Simulation summary

Formula & Symmetry & System & Functional & Remark & Result \\
\hline
theta-TaN(0001) terminated by Ta & - & ordered monolayer of the amine C4H11N (R-NH2 → RNH2*, R = butyl), packing density 4.48 molecules/nm², 1 per supercell & optB88-vdW on rev-vdW-DF2 geometries & not checked against measurements; the uncoated surface has a lower, rebuilt form & per-molecule reaction energy ΔE$_{r}$ (from the uncoated surface and gaseous reactant, ΔE$_{r}$ < 0 favorable) -1.49 eV \\
freestanding (001)-oriented rutile TiO$_{2}$ (P42/mnm) film 10 cation layers thick & - & 2×2 supercell of 84 Å², on each face 2 O sites each replaced by 2 Cl & LDA on r2SCAN+rVV10 geometries & not checked against measurements & surface energy per unit area (mean of both faces, relative to the crystal and free HCl and H2O at 0 K) 0.90 J/m^2; formation energy of the Cl-substituted slab from the clean slab and HCl with loss of H$_{2}$O, per O replaced by 2 Cl (negative if favourable) -1.808 eV; absolute difference in E$_{vac}$ between the top and bottom surfaces 0.01 eV \\
In-Ga-Zn oxide (amorphous, 3:1:1 metal atomic ratio) & - & O atom (bonded to 2 In and 2 Zn at 1.93 to 2.16 Å), quenched structure 8, no defects & HSE06 on r2SCAN geometries & such values missed their lab check; a learned potential made the glass & ¹⁷O quadrupolar coupling constant C_Q 2.36 MHz \\
a shorted capacitor of polar (Pca21) Hf0.5Zr0.5O2 (001) between Mo(110) electrodes & - & 8 cation planes thick, ordered alloy, bcc Mo strained to fit the film, abrupt single-domain model, polarization counted from cubic fluorite, polarized from bottom to top, with one added H atom between cation planes 4 and 5 from the bottom, one per 79 Å², neutral cell & RPBE on r2SCAN+rVV10 geometries & not checked against measurements; includes a change in the film far from the defect & formation energy of the inserted hydrogen atom relative to H$_{2}$ at 0 K, uncorrected 1.46 eV \\
surface V_Si on LaSi$_{2}$(101) (ThSi$_{2}$ prototype, Si termination) & - & surface atoms repositioned to the most stable arrangement identified in the cell of the ideal termination & PBEsol & not checked against measurements; this form of the face wouldn't be stable in equilibrium & effective formation energy (stoichiometric bulk reference, 300 °C) 0.27 eV \\
Si-terminated bare CoSi$_{2}$(111) surface (outermost trilayer Si-Co-Si) & - & surface Si atom (bonded to 3 Co and Si, and to Br and Ti of the adsorbate; level with the adsorbate-free surface's top heavy atom) beside reacted TiBr4 (split into Br3Ti (on Co and Si) and Br (on Co and Si)), coverage 0.91 × 10¹⁴ cm⁻² & r2SCAN+rVV10 & other products may be lower & minimum bond distance r$_{min}$(Si–Co) 2.22 Å; largest bonded Si–Co distance 2.28 Å; Si–Si bond length 2.53 Å; r(Si_surf–Br_ads) 2.41 Å; r(Si_surf–Ti_ads) 2.77 Å \\
Al(C$_{2}$H$_{5}$)Br$_{2}$* → Al(C$_{2}$H$_{5}$)Br* + Br* on D0₂₃-ZrAl$_{3}$(110), Al-terminated & - & - & RPBE//rev-vdW-DF2 & this method puts whole depositions too far uphill & reaction energy relative to isolated adsorbed species, without coadsorbate interactions -0.22 eV \\
amorphous Ga2O3 & - & O atom (bonded to 3 Ga; 2.55 Å from the defect) at interstitial H (charge +1; as a hydroxyl; nearest metals Ga at 2.5 Å, Ga at 2.5 Å, Ga at 2.6 Å, Ga at 2.8 Å and Ga at 2.8 Å) & r²SCAN & such values missed their lab check; a learned potential made the glass & ¹⁷O quadrupolar coupling constant C_Q 5.05 MHz; EFG asymmetry parameter η 0.43 \\
trimolybdenum silicide & Pm$\bar{3}$n & Cu diffusing by the vacancy mechanism, at a Mo lattice site with a paired Mo vacancy, rich limits bounded by the pure elements or by spontaneously forming vacancies, no competing compounds included & optB86b-vdW on r2SCAN geometries & the same calculation in r2SCAN missed its lab check; an upper bound; diffusion in real samples may be far faster & Q with thermal equilibrium vacancies (Mo-rich limit) 3.75 eV; Q with thermal equilibrium vacancies (Si-rich limit) 3.34 eV \\
C54 TiSi$_{2}$ with Zn substituted on Ti sites at the (131) twin boundary & - & areal solute density 1/0.73 nm⁻², indices referred to a cell with a < b < c & RPBE & not checked against measurements & ΔW$_{sep}$ per solute atom (Rice-Wang), solute at the most stable site of either fracture surface, negative for embrittlement -1.72 eV \\
polar orthorhombic (Pca21) ZrO2 with Ti on 12.5% of the cation sites & - & (001) film at -2% biaxial strain, one quasi-random Zr28Ti4O64 cell, uniform polarization reversal with the polar and spacer layers swapping roles & r²SCAN & not checked against measurements & ferroelectric switching barrier 43.9 meV per formula unit; relative energy of the reversed state (initial state = 0, dopants not redistributed) 0.0 meV per formula unit; spontaneous polarisation along c, taken as half the switched charge 58.7 μC/cm2 \\
wurtzite gallium nitride & - & Pd$_{Ga}$ center, charge -1, spin 1, about Cs symmetry, nucleus: Ga with 4 N at 1.91 to 1.95 Å, 3.19 Å from the atom with the most spin & DD-PBE0 on HSE06 geometries & the isotropic part lacks core polarization & isotropic hf interaction constant a of ⁶⁹Ga -9.48 MHz; anisotropic part (A∥ − a$_{iso}$)/2 of the ⁶⁹Ga hyperfine interaction 0.97 MHz \\
titanium diboride & P6/mmm & La diffusing by the vacancy mechanism, Ti-site substitutional–vacancy pair, vacancy also on the Ti site & r²SCAN & this method missed its lab check; may not be converged with the cell's size & E$_{a}$ for diffusion at constant c$_{v}$ 5.43 eV \\
θ-alumina & - & N$_{O}$–Ga$_{Al}$ pair, charge 0, spin 1/2, on the Al site with 4 O at a mean 1.77 Å and the O site with 3 Al at a mean 1.79 Å, about C1 symmetry, nucleus: O with 3 Al at 1.75 to 1.88 Å, 2.72 Å from the atom with the most spin & r2SCAN on HSE06 geometries & in a test radical the isotropic part was over 25% off the all-electron value & ¹⁷O isotropic hyperfine coupling constant -2.80 MHz; axial component of the ¹⁷O hyperfine tensor, (A∥ − A$_{iso}$)/2 -3.19 MHz \\
Au at an Ni site in a-Ni$_{50}$Ta$_{50}$ & - & avg. over sites & r²SCAN & not checked against measurements; a learned potential made the glass; only 2 sites gave a value; sites were chosen for an easy hop of the host's atom & solute–vacancy binding energy for an adjacent Ni vacancy (positive = attraction) 0.34 eV; vacancy exchange barrier with a neighboring Ni vacancy 1.64 eV \\
osmium & P6$_{3}$/mmc & dissolved Au & optB86b-vdW on r2SCAN geometries & the same calculation in r2SCAN missed its lab check on differences between solutes & activation energy for vacancy-mediated diffusion at equilibrium, referenced to the most stable site 5.79 eV \\